Simulation summary

Compound, Space group, Theory, Remark, Formation energy [eV per atom]
Au1 Ba1 Ga2 Si1, I4mm, MS2, -, -0.5
tetragonal SrSnO3, -, LAK, doubtful: it includes the strain energy of another functional's geometry, -2.5